Calculated properties

At the r²SCAN level, an In atom (bonded to 6 O; 2.69 Å from the defect) at interstitial H (charge -1; as a hydroxyl; nearest metals Zn at 2.5 Å, In at 2.7 Å, Ga at 2.9 Å, In at 3.0 Å and In at 3.0 Å) in amorphous InGaZnO4 (cooled at 270 K/ps) (remark: such values missed their lab check, which had only other elements; a learned potential made the glass; it may ionize in a larger cell; metals trap two of the electrons, and in HSE06 such forms are almost never as stable as charge +1) shows a ¹¹⁵In nuclear quadrupole coupling constant (C_Q) of 98 MHz and a ηQ of 0.48.